strontium hexahydroxocuprate(II) [No. 14] | r²SCAN+rVV10 | ρ_calc 4.06 g cm⁻³ | decomposition energy (negative if stable) 42 meV/atom | crystal binding energy relative to isolated atoms 4.26 eV/atom
lanthanum metaborate [No. 146] | DFT-r2SCAN | magnetization M 0.0 μB per atom
Na2CdGeO4 [No. 7] | DFT-r2SCAN | formation energy per atom -1.8 eV/atom
Na3ScO2(N3)2 [No. 12] | DFT-r2SCAN | calculated VBM–CBM gap 3.7 eV